Simulation summary

According to r2SCAN meta-GGA, Ga2Ni4V3 (space group P-3m1, No. 164) (remark: metallic, and in good metals electrons carry most of the heat) has a bulk-to-shear modulus ratio of 3.60, a speed of sound (longitudinal) of 5.78 km/s, a transverse sound velocity of 2.60 km/s, a mean sound velocity v_m of 2.94 km/s, a Debye temperature of 381 K and a glass limit of κ_lat of 1.2 W m-1 K-1.
At the r²SCAN+U level, Fe4Be3Si3O12Se (space group P2, No. 3) shows a bulk-to-shear modulus ratio of 2.73, a speed of sound (longitudinal) of 7.29 km/s, a transverse sound velocity of 3.62 km/s, a mean sound velocity v_m of 4.06 km/s, a Debye temperature of 524 K and a glass limit of κ_lat of 1.5 W m-1 K-1.
According to r²SCAN+U, Mn2Ca3O7 (space group Cmc21, No. 36) has a bulk-to-shear modulus ratio of 1.90, a speed of sound (longitudinal) of 8.10 km/s, a transverse sound velocity of 4.51 km/s, a mean sound velocity v_m of 5.02 km/s, a Debye temperature of 670 K and a glass limit of κ_lat of 1.9 W m-1 K-1.
According to r2SCAN meta-GGA, CrCoP2 (space group Pmc21) (remark: metallic, and in good metals electrons carry most of the heat) has a bulk-to-shear modulus ratio of 1.35, a speed of sound (longitudinal) of 7.36 km/s, a transverse sound velocity of 4.49 km/s, a mean sound velocity v_m of 4.96 km/s, a Debye temperature of 645 K and a glass limit of κ_lat of 1.7 W m-1 K-1.
According to r2SCAN meta-GGA, Co3Fe4 (space group R-3m, No. 166) (remark: metallic, and in good metals electrons carry most of the heat) has a bulk-to-shear modulus ratio of 1.78, a speed of sound (longitudinal) of 6.46 km/s, a transverse sound velocity of 3.66 km/s, a mean sound velocity v_m of 4.07 km/s, a Debye temperature of 539 K and a glass limit of κ_lat of 1.5 W m-1 K-1.
At the r²SCAN+rVV10 level, ordered Cd0.25Zn0.75Se (space group Amm2, No. 38) shows a bulk-to-shear modulus ratio of 2.63, a speed of sound (longitudinal) of 4.19 km/s, a transverse sound velocity of 2.10 km/s, a mean sound velocity v_m of 2.36 km/s, a Debye temperature of 244 K and a glass limit of κ_lat of 0.56 W m-1 K-1.
At the r2SCAN meta-GGA level, Sn5Sr4Si2 (space group P2/m, No. 10) (remark: metallic, and in good metals electrons carry most of the heat) shows a bulk-to-shear modulus ratio of 1.48, a speed of sound (longitudinal) of 3.86 km/s, a transverse sound velocity of 2.30 km/s, a mean sound velocity v_m of 2.55 km/s, a Debye temperature of 244 K and a glass limit of κ_lat of 0.49 W m-1 K-1.
At the r2SCAN meta-GGA level, Sn2Cu4Ca (space group I4/mcm, No. 140) (remark: metallic, and in good metals electrons carry most of the heat) shows a bulk-to-shear modulus ratio of 2.73, a speed of sound (longitudinal) of 4.35 km/s, a transverse sound velocity of 2.16 km/s, a mean sound velocity v_m of 2.42 km/s, a Debye temperature of 276 K and a glass limit of κ_lat of 0.71 W m-1 K-1.
According to r2SCAN meta-GGA, SnZrSc2B (space group P4/mmm, No. 123) (remark: metallic, and in good metals electrons carry most of the heat) has a bulk-to-shear modulus ratio of 1.25, a speed of sound (longitudinal) of 6.32 km/s, a transverse sound velocity of 3.93 km/s, a mean sound velocity v_m of 4.33 km/s, a Debye temperature of 475 K and a glass limit of κ_lat of 1.1 W m-1 K-1.
At the r2SCAN meta-GGA level, RhYSr2O6 (space group P21/c, No. 14) shows a bulk-to-shear modulus ratio of 2.45, a speed of sound (longitudinal) of 6.36 km/s, a transverse sound velocity of 3.27 km/s, a mean sound velocity v_m of 3.66 km/s, a Debye temperature of 457 K and a glass limit of κ_lat of 1.3 W m-1 K-1.
At the r2SCAN meta-GGA level, Ag2Pt7Y3 (space group R-3m, No. 166) (remark: metallic, and in good metals electrons carry most of the heat) shows a bulk-to-shear modulus ratio of 3.36, a speed of sound (longitudinal) of 4.11 km/s, a transverse sound velocity of 1.90 km/s, a mean sound velocity v_m of 2.14 km/s, a Debye temperature of 240 K and a glass limit of κ_lat of 0.62 W m-1 K-1.
According to r2SCAN meta-GGA, PdNi3Ca2P4 (space group P-4m2, No. 115) (remark: metallic, and in good metals electrons carry most of the heat) has a bulk-to-shear modulus ratio of 2.38, a speed of sound (longitudinal) of 6.02 km/s, a transverse sound velocity of 3.12 km/s, a mean sound velocity v_m of 3.50 km/s, a Debye temperature of 423 K and a glass limit of κ_lat of 1.1 W m-1 K-1.
At the r2SCAN meta-GGA level, BaCuPO4F (space group P212121, No. 19) shows a bulk-to-shear modulus ratio of 2.21, a speed of sound (longitudinal) of 5.21 km/s, a transverse sound velocity of 2.77 km/s, a mean sound velocity v_m of 3.09 km/s, a Debye temperature of 391 K and a glass limit of κ_lat of 1.1 W m-1 K-1.
At the r2SCAN meta-GGA level, Ga2Sr5Ge (space group I4/mcm, No. 140) (remark: metallic, and in good metals electrons carry most of the heat) shows a bulk-to-shear modulus ratio of 1.86, a speed of sound (longitudinal) of 3.50 km/s, a transverse sound velocity of 1.96 km/s, a mean sound velocity v_m of 2.18 km/s, a Debye temperature of 200 K and a glass limit of κ_lat of 0.39 W m-1 K-1.
At the r2SCAN meta-GGA level, Cu3Mn2Ge (space group P63/mmc, No. 194) (remark: metallic, and in good metals electrons carry most of the heat) shows a bulk-to-shear modulus ratio of 1.82, a speed of sound (longitudinal) of 5.24 km/s, a transverse sound velocity of 2.95 km/s, a mean sound velocity v_m of 3.29 km/s, a Debye temperature of 412 K and a glass limit of κ_lat of 1.1 W m-1 K-1.
According to r2SCAN meta-GGA, Ir5Ti4Sc (space group P4/mmm, No. 123) (remark: metallic, and in good metals electrons carry most of the heat) has a bulk-to-shear modulus ratio of 2.46, a speed of sound (longitudinal) of 5.12 km/s, a transverse sound velocity of 2.63 km/s, a mean sound velocity v_m of 2.94 km/s, a Debye temperature of 354 K and a glass limit of κ_lat of 0.94 W m-1 K-1.
At the r2SCAN meta-GGA level, YZrIn6 (space group P4/mmm) (remark: metallic, and in good metals electrons carry most of the heat) shows a bulk-to-shear modulus ratio of 2.80, a speed of sound (longitudinal) of 3.66 km/s, a transverse sound velocity of 1.80 km/s, a mean sound velocity v_m of 2.02 km/s, a Debye temperature of 210 K and a glass limit of κ_lat of 0.49 W m-1 K-1.
According to r2SCAN meta-GGA, La4NbN5 (space group I4) (remark: metallic, and in good metals electrons carry most of the heat) has a bulk-to-shear modulus ratio of 1.76, a speed of sound (longitudinal) of 5.50 km/s, a transverse sound velocity of 3.12 km/s, a mean sound velocity v_m of 3.47 km/s, a Debye temperature of 403 K and a glass limit of κ_lat of 0.99 W m-1 K-1.
At the r²SCAN+U level, PdCoTeO6 (space group P-31c, No. 163) shows a bulk-to-shear modulus ratio of 2.09, a speed of sound (longitudinal) of 6.12 km/s, a transverse sound velocity of 3.31 km/s, a mean sound velocity v_m of 3.69 km/s, a Debye temperature of 492 K and a glass limit of κ_lat of 1.4 W m-1 K-1.
According to r2SCAN meta-GGA, Ga4Pd4Sr3 (space group I-43m, No. 217) (remark: metallic, and in good metals electrons carry most of the heat) has a bulk-to-shear modulus ratio of 2.48, a speed of sound (longitudinal) of 4.21 km/s, a transverse sound velocity of 2.16 km/s, a mean sound velocity v_m of 2.42 km/s, a Debye temperature of 256 K and a glass limit of κ_lat of 0.60 W m-1 K-1.
At the r2SCAN meta-GGA level, Gd3La13O24 (space group C2, No. 5) shows a bulk-to-shear modulus ratio of 2.74, a speed of sound (longitudinal) of 5.42 km/s, a transverse sound velocity of 2.69 km/s, a mean sound velocity v_m of 3.02 km/s, a Debye temperature of 344 K and a glass limit of κ_lat of 0.88 W m-1 K-1.
At the r2SCAN meta-GGA level, SnTi2S4 (space group C2/m, No. 12) (remark: metallic, and in good metals electrons carry most of the heat) shows a bulk-to-shear modulus ratio of 2.06, a speed of sound (longitudinal) of 4.87 km/s, a transverse sound velocity of 2.64 km/s, a mean sound velocity v_m of 2.95 km/s, a Debye temperature of 317 K and a glass limit of κ_lat of 0.74 W m-1 K-1.
At the r²SCAN+rVV10 level, Ba2Ag3Se2S2 (space group I4/mmm) (remark: metallic, and in good metals electrons carry most of the heat) shows a bulk-to-shear modulus ratio of 2.46, a speed of sound (longitudinal) of 3.57 km/s, a transverse sound velocity of 1.83 km/s, a mean sound velocity v_m of 2.05 km/s, a Debye temperature of 210 K and a glass limit of κ_lat of 0.48 W m-1 K-1.
At the r2SCAN meta-GGA level, Tl3Sm (space group Pm-3m, No. 221) (remark: metallic, and in good metals electrons carry most of the heat) shows a bulk-to-shear modulus ratio of 2.73, a speed of sound (longitudinal) of 2.63 km/s, a transverse sound velocity of 1.31 km/s, a mean sound velocity v_m of 1.47 km/s, a Debye temperature of 145 K and a glass limit of κ_lat of 0.32 W m-1 K-1.